Simulation summary

Calculations on a tellurium dopant on an astatine site (Te_At) in LaK2O6At [No. 225] (1 out of 4) with HSE12 yield a total spin magnetic moment of the cell of 1 Bohr magnetons and a max. atomic spin moment ms of 0.143 Bohr magnetons.
Calculations on a neutral fluorine vacancy defect (v_F) in ScOF [No. 70] (48 atoms per supercell) with DFT (PBEsol) yield a total spin magnetic moment of the cell of 1 Bohr magnetons and a max. atomic spin moment ms of 0.110 Bohr magnetons.
With DFT (PBEsol), we obtain for a chlorine dopant on an oxygen site (Cl_O) (6-fold site) in Lu2Ba2O5 [No. 123] (1 out of 20) (remark: doubtful) a total spin magnetic moment of the cell of 0.111 Bohr magnetons and a max. atomic spin moment ms of 0.005 Bohr magnetons.
With TASK, we obtain for a neutral selenium-on-bromine antisite defect (Se_Br) in a sheet of PtSe2Br2 (20 atoms per supercell) a total spin magnetic moment of the cell of 1 Bohr magnetons and a max. atomic spin moment ms of 0.570 Bohr magnetons.